Computed values

Within DFT-LDA, TiReS2Te2 [#187] (at p = 1 GPa) is found to have a calculated band gap Eg of 0.00 eV. Within r²SCAN, Na3NbO8 [#121] is found to have a calculated band gap Eg of 3.25 eV. Within HSE, an atomically thin sheet of Sb2S3 is found to have a calculated band gap Eg of 1.14 eV. TiSiC2 [#8] (Pm ordered phase, 50% dissimilar pairs) was studied in PBE0, where its calculated band gap Eg equals 2.76 eV. Within GGA-PBEsol, Li2SeO [#186] is found to have a calculated band gap Eg of 0.00 eV. ordered Sc0.5Ga0.5N [#166] ((0001) biaxial strain, ε = -0.5%) was studied in RPBE, where its calculated band gap Eg equals 1.50 eV. Within PBE+D3(BJ), V2O5 [P-1] is found to have a calculated band gap Eg of 1.81 eV. Measurements on V2O5 (Pmmn) find a band gap of 2.24 eV (single crystal, semiconducting state). Within GW (G0W0 from PBE), γ-CuCl is found to have a calculated band gap Eg of 1.19 eV. As measured, it has a band gap of 3.31 eV.